Al₃GaN₄ (P4̄3m), under biaxial strain of +1.5% in the (111) plane by r2SCAN-L -> energy relative to the unstrained structure 6.796 meV/atom, mean in-plane stress (negative in compression) 7.050 GPa